Simulation summary

Formula & Symmetry & Functional & Least principal strain coefficient in a field along the polar axis [pC/N] & Largest coupling of a shear thickness vibration [%] & Largest transverse coefficient e31,f of a clamped film [C/m²] & Largest harvesting figure e31,f²/ε [GPa] \\
\hline
Li$_{2}$HgOF$_{2}$ & Cmc2$_{1}$, No. 36 & r2SCAN & -1.0 & 5.3 & 0.30 & 1.6 \\
Na3Li4Be3Cl13 & P63 & PBEsol & -3.8 & 3.0 & 0.18 & 0.7 \\
sodium silver niobium oxide (NaAgNb$_{2}$O$_{6}$) & R3, No. 146 & r2SCAN & 1.3 & 69.5 & 9.21 & 79.4 \\
NaHoTi2O6 & Pmn21 & PBEsol & -2.7 & 44.5 & 6.58 & 49.2 \\
lanthanum oxide hydroxide & Pmn2$_{1}$, No. 31 & r2SCAN & -0.8 & 6.0 & 0.81 & 4.7 \\
PTO & P4mm, No. 99 & LDA & -14.4 & 31.3 & 3.65 & 18.3 \\
lithium magnesium chloride (Li$_{2}$MgCl$_{4}$) & Pmn2$_{1}$, No. 31 & PBEsol & -14.7 & 16.8 & 0.27 & 1.5 \\
Ac$_{3}$CuGeO$_{7}$ & P6$_{3}$, No. 173 & r2SCAN & -1.5 & 0.4 & 0.28 & 0.4 \\
Cs$_{2}$Mo$_{3}$O$_{9}$(TeO$_{3}$) & P6$_{3}$, No. 173 & r2SCAN & -4.7 & 14.6 & 0.57 & 3.3 \\
SbAsF$_{6}$ & Fdd2, No. 43 & r2SCAN & -22.3 & 45.6 & 0.59 & 6.0 \\
Ca$_{7}$Mg$_{5}$Te$_{4}$O$_{24}$ & R3, No. 146 & r2SCAN & -2.6 & 4.3 & 0.86 & 3.5 \\
LuIn$_{4}$P$_{5}$S$_{20}$ & C2, No. 5 & r²SCAN+rVV10 & -9.2 & 5.0 & 0.50 & 2.6 \\